First-principles data

B_Si–H complex near the interface between SiO$_{2}$ and the polar faces of 4H-SiC, 3.7 Å from the SiO$_{2}$/4H-SiC(0001) Si-face interface (interface 1), on the 4H-SiC side; TASK (remark: one site in one model; shallow levels aren't counted); stable charge across the gap of 4H-SiC: 0.00 e